With DFT-LDA, we obtain for MoZnSrBaO6 in R-3m, #166 ((2,2) superlattice) an average electron effective mass of 1.44 m₀. Calculations on SnTiSe4 in P2221, #17 ((2,2) superlattice) with LAK yield an average electron effective mass of 0.60 m₀. With RPBE, we obtain for SnZrSe2S2 in P3m1, #156 ((2,2) superlattice) an average electron effective mass of 0.51 m₀. With r2SCAN meta-GGA, we obtain for ordered Cd0.75Hg0.25Se0.5Te0.5 in P3m1, #156 (remark: doubtful: the gap is so narrow that the bands may be inverted) an average electron effective mass of 0.05 m₀. With GGA-PBEsol, we obtain for PtNiZr2Ge2 in P-4m2, #115 ((1,1) superlattice) an average electron effective mass of 0.74 m₀. Calculations on Sn2PbCaF4I4 in P4mm, #99 ((2,2) superlattice) with rev-vdW-DF2 yield an average electron effective mass of 0.45 m₀. Calculations on ordered SrMg0.5Zn0.5F4 in P4/mmm, #123 ((2,2) superlattice) with GGA-PBEsol yield an average electron effective mass of 0.69 m₀. With GGA-PBEsol, we obtain for CuAu-ordered GaP0.5As0.5 in P-4m2, #115 an average electron effective mass of 0.07 m₀.